Computed values

Zn2ZrN2 in P-3m1, on the lattice of Mg2ZrN2 by HISS -> average DOS within approximately ±0.2 eV of the Fermi level 0.079 states/eV per atom
cubic Ga₃BN₄ in P-43m, No. 215 by DFT-HSE06 -> maximum zone-centre phonon frequency ω_max of the modelled cell 762.9 cm^-1, GaN–BN mixing energy (F-43m endmembers as reference) 216.8 meV/atom
Ti4MoPd in P4/mmm by DFT (LDA) -> average DOS within approximately ±0.2 eV of the Fermi level 1.284 states/eV per atom
La2Ag2O5 in C2/m, -4.5% biaxial strain in the (100) plane by DFT-HSE06 -> average DOS within approximately ±0.2 eV of the Fermi level 0.206 states/eV per atom, strain energy 45.91 meV/atom, average of the two in-plane principal stresses (tension taken as positive) -11.29 GPa
orthorhombic CsRb₂AgF₄ in Imm2, No. 44 by DFT-PBEsol -> calculated band-gap energy 2.12 eV
CuAsS in P-3m1, -2.4% biaxial strain in the (10-10) plane by HISS -> calculated band-gap energy 0.00 eV
tetragonal ordered Mg₀.₅Cd₀.₅O in I-42d, No. 122, at 12 GPa by MS-PBEl -> average volume per atom 12.1 Å3/atom
orthorhombic MgCdZn₂Te₄ in Amm2, No. 38 by DFT (LDA) -> calculated band-gap energy 1.23 eV
rhombohedral Zn₃Al₅ in R-3m, No. 166 by DFT-HSE06 -> calculated band-gap energy 0.00 eV
LiZnN in F-43m, -0.5% uniaxial strain along [111] by DFT-PBEsol -> strain energy 0.167 meV/atom, uniaxial normal stress (compression negative) -0.976 GPa
tetragonal Y₄ScAl₅ in P4/mmm, No. 123 by DFT-PBEsol -> formation enthalpy -0.44 eV/atom
orthorhombic Ni₃Cu₂Ge in Cmmm, No. 65 by DFT-HSE06 -> formation enthalpy -0.11 eV/atom
MgYAlPb2 in P3m1 by DFT-HSE06 -> calculated band-gap energy 0.00 eV
monoclinic gallium oxide, -0.8% uniaxial strain along [100] by DFT-r2SCAN -> unit-cell edge length a 12.19 angstrom, cell parameter along the b axis 3.055 angstrom, length of lattice vector c 5.841 angstrom, crystallographic density Dx 5.896 g/cm³, mean distance to the closest neighbouring atom 1.866 angstrom, shortest bond length from Ga to its first coordination sphere 1.839 angstrom; vs experimental value: Ga2O3 (C2/m): a = 4.982, c = 13.433 Å (298 K, on the paper's own axes); unstrained Ga2O3 (β, C2/m): density = 5.88 g/cm³ (X-ray density)
magnesium aluminate spinel by SCAN0 -> calculated lowest direct band-gap energy E_dir 8.414 eV
1:2 ordered perovskite barium calcium tantalate, +3% shear strain between [1-100] and [11-20] by DFT-r2SCAN -> strain energy 3.451 meV/atom, stress in shear 2.504 GPa
trigonal In₃Ga₃As₄P₂ in P3m1, No. 156 by r2SCAN+D3(BJ)-ATM+SOC (remark: doubtful: the gap is so narrow that the bands may be inverted) -> hole eff. mass (directional harmonic avg.) 0.116 m0
hexagonal WV₄C₅ in P-6m2, No. 187, on the lattice of WMo4C5 by DFT-r2SCAN -> average DOS within approximately ±0.2 eV of the Fermi level 0.330 states/eV per atom, spin polarization around the Fermi energy -2.13 %, largest on-site spin moment 0.786 μB
orthorhombic PbCd₂S₃ in Imm2, No. 44 by DFT-r2SCAN -> longest center-to-vertex distance in the S coordination polyhedron 2.804 angstrom
orthorhombic ordered TaAl₁.₅In₀.₅ in Fmmm, No. 69 by DFT-r2SCAN -> average volume per atom 22.1 Å3/atom
triclinic Ag₂Zn₂In₂TeSe₅ in P1, No. 1 by DFT-r2SCAN -> average volume per atom 27.2 Å3/atom
tetragonal Mg₂ZnCdS₄ in I-4, No. 82 by r2SCAN+D3(BJ) -> ε∞ (isotropic average) 4.515, static refractive index n(0) averaged over directions 2.125, optical birefringence (extraordinary minus ordinary) 0.010
LaRu2Si2N in I4/mmm, -3% uniaxial strain along [110] by DFT-PBEsol -> average volume per atom 15.6 Å3/atom
rhombohedral CaCoF₆ in R-3m, No. 166 by DFT-PBEsol -> net magnetic moment μ 0.12 μB per atom
tetragonal Na₂TlPO₄ in I-42m, No. 121 by DFT-HSE06 -> calculated lowest direct band-gap energy E_dir 4.745 eV
Ti2N in P-3m1 by PET-OMat-S (machine-learned potential) -> wavenumber of the lowest-lying optical phonon at the Brillouin zone centre (negative if imaginary) 204.0 cm^-1
tetragonal Ni₂PdIn in P4/mmm, No. 123, on the lattice of Ni2AuIn by SevenNet-l3i5 (machine-learned potential) (remark: without LO-TO splitting) -> ω_max(Γ) 220 cm^-1
rhombohedral BaSrAsI in R3m, No. 160, -0.8% biaxial strain in the (11-20) plane by DFT-HSE06 -> unit-cell edge length a 4.703 angstrom, length of lattice vector c 24.14 angstrom, crystallographic density Dx 4.569 g/cm³, mean distance to the closest neighbouring atom 3.242 angstrom, shortest bond length from I to its first coordination sphere 3.544 angstrom, longest center-to-vertex distance in the I coordination polyhedron 3.714 angstrom
trigonal GaBNP in P3m1, No. 156, -4.5% biaxial strain in the (10-10) plane by DFT-r2SCAN -> calculated lowest direct band-gap energy E_dir 0.643 eV
tetragonal TaMo₂ in P4/mmm, No. 123 by DFT-r2SCAN -> formation enthalpy -0.16 eV/atom
trigonal ZrSnPt₃Se₁₀ in P3m1, No. 156, at 3 GPa by r2SCAN+D3(BJ) -> average volume per atom 21.3 Å3/atom
tetragonal MgPbC₄N₄S₄ in I-4, No. 82 by DFT-PBEsol (remark: without LO-TO splitting) -> ω_max(Γ) 2144 cm^-1